{"formula": "RuAl(110) with a terrace Br coverage of 1.0 nm⁻²", "case": "etch step *AlBr + *Br → AlBr2(g) (the Al is an adatom, and takes Br from the terrace), surface area of 1.00 nm² per cell", "xc": "r2SCAN+rVV10", "remark": "its electronic state is in doubt; r2SCAN+rVV10's magnetism here may be an artefact", "interatomic Al-Br distance in the activated complex (bond made by the reaction) [Å]": 2.35, "Ru-Br distance at the transition state, a bond that the reaction breaks, shorter of two [Å]": 3.58, "Ru–Br distance at the saddle point, longer of two bonds broken by the reaction [Å]": 4.11, "lower-bound estimate of the imaginary harmonic frequency at the transition state [cm⁻¹]": 28}